compound & space group & method & remark & formation energy from the elements [eV/atom] \\
\hline
nitrosyl fluoride & P2$_1$2$_1$2$_1$ & HSE06+D3(BJ) & doubtful: it relaxed to a cell whose proportions differ from the given one's by over 8% & -0.4 \\
lanthanum nickel cadmium germanide (La$_2$NiCd$_4$Ge$_2$) & I4/mmm & GGA-PBEsol & - & -0.4 \\
Sr-Hg-Pb compound Sr$_4$HgPb$_2$ & R$\bar{3}$m & DFT-LDA & - & -0.7 \\
Rh-Fe compound RhFe$_7$ & Fm$\bar{3}$m & r²SCAN+rVV10 & - & 0.1 \\
hafnium zirconium vanadium telluride (HfZr$_2$VTe$_8$) & C2/m & rev-vdW-DF2 & - & -0.7 \\
CsGeO & I4/mmm & MACE-MPA-0 (machine-learned potential) & doubtful: it relaxed to a cell whose proportions differ from the given one's by over 8% & -1.0 \\
palladium mercury germanide (Pd$_8$HgGe$_2$) & C2/m & MACE-MPA-0 (machine-learned potential) & - & -0.3 \\
CdPbSSe & R3m & PET-OMAD-S (machine-learned potential) & - & -0.5 \\
Nb-Mn-Pt compound Nb$_2$Mn$_3$Pt & P6$_3$/mmc & HSE06 hybrid DFT & - & 0.6 \\
Ba-Cd-In compound Ba$_2$CdIn$_7$ & P$\bar{4}$m2 & PET-OMAD-S (machine-learned potential) & - & -0.4 \\
lead gallium oxide (Pb$_2$Ga$_2$O$_5$) & Immm & SevenNet-l3i5 (machine-learned potential) & - & -1.3 \\
Zn$_7$PbSe$_7$Te & P3m1 & r2SCAN meta-GGA & - & -0.7 \\
Pb$_5$S$_2$Se$_2$Te & C2/m & r²SCAN+SOC & doubtful: it includes the strain energy of another functional's geometry & -0.5 \\
yttrium nickel aluminum germanide (Y$_2$NiAl$_4$Ge$_2$) & I4/mmm & optPBE-vdW & - & -0.7 \\
chromium disulfide & Fmm2 & r²SCAN-L & doubtful: it includes the strain energy of another functional's geometry & -0.7 \\
C8H6Te2 & P21/c & r²SCAN+rVV10 & - & 0.2 \\